formula  space group  case  method  remark  result
monoclinic zirconium dioxide  #14  Nb atom occupying a Zr lattice site next to a Sr atom occupying a Zr lattice site, charge 0, spin 1/2, about C1 symmetry, nucleus: O with 1 O at 2.09 Å and 4 Zr at 2.21 to 2.48 Å, 2.09 Å from the atom with the most spin  PBEsol on HSE06 geometries  this charge is never the stable one  ¹⁷O A_iso -57.2 MHz; ¹⁷O dipolar hyperfine coupling T (A∥ = a_iso + 2T) -64.2 MHz; oxygen-17 quadrupole coupling constant (QCC) -5.88 MHz; spin-up minus spin-down electron count in the atom's Voronoi cell 0.410 electrons
alpha-quartz germania  #152  Hf atom occupying a Ge lattice site next to interstitial H, charge 0, spin 1/2, about C1 symmetry, nucleus: O with 1 H at 0.98 Å, 1 Hf at 2.02 Å and 1 Ge at 2.18 Å, 2.18 Å from the atom with the most spin  r²SCAN on HSE06 geometries  this charge is never the stable one; in a test radical the isotropic part was over 25% off the all-electron value  ¹⁷O A_iso -152 MHz; ¹⁷O dipolar hyperfine coupling T (A∥ = a_iso + 2T) -24.9 MHz
HZO  #7  Ag atom occupying a Hf lattice site, polar orthorhombic phase, Hf and Zr in alternate (001) planes, charge -2, spin 1/2, about C1 symmetry, nucleus: O with 1 Hf at 2.12 Å, 2 Zr at 2.14 to 2.21 Å and 1 Ag at 2.28 Å, 2.28 Å from the atom with the most spin  PBEsol on HSE06 geometries  -  ¹⁷O A_iso -33.0 MHz; ¹⁷O dipolar hyperfine coupling T (A∥ = a_iso + 2T) -16.4 MHz; oxygen-17 quadrupole coupling constant (QCC) -1.17 MHz; spin-up minus spin-down electron count in the atom's Voronoi cell 0.104 electrons
α-aluminum oxide  -  Y atom occupying an Al lattice site next to a native O interstitial, charge +2, spin 1, about C1 symmetry, nucleus: O with 3 Al at 1.80 to 1.89 Å and 1 Y at 2.21 Å, 2.16 Å from the atom with the most spin  r²SCAN on HSE06 geometries  in a test radical the isotropic part was over 25% off the all-electron value  ¹⁷O A_iso -28.1 MHz; ¹⁷O dipolar hyperfine coupling T (A∥ = a_iso + 2T) -19.2 MHz